Simulation summary

DFT-PBEsol gives LuHfSbO6 (P312) a formation energy of -2.7 eV/atom.
DFT-PBEsol gives Ge4SSeTe2 (R3m) (external pressure of 6 GPa) a volume of 21 Å³/atom.